First-principles data

wurtzite AlN (P63mc), Ge on Al's site next to Ti on Al's site, in its lowest form at each charge by DD-r2SCAN (remark: not checked against measurements) => lowest of the three principal elastic dipole components, charge -1, Fermi level pinned to the VBM (positive = lattice dilation) 7.1 eV, intermediate principal value of the force dipole tensor (elastic dipole, positive for dilation of the crystal) in the -1 charge state, EF at the valence band top 18.2 eV, largest elastic dipole eigenvalue at charge -1, Fermi energy at the valence-band maximum (positive if the lattice expands) 22.7 eV